DFT results

Compound; Space group; Method; a [Å]; c lattice constant [Å]; Density [g cm⁻³]; avg. NN distance rNN [Å]; Shortest bond length from Cu to its first coordination sphere [Å]; Longest Cu bond length in the first coordination shell [Å]
CuAl8; I4/mmm; r²SCAN; 8.380; 3.937; 3.356; 2.743; 2.755; 2.759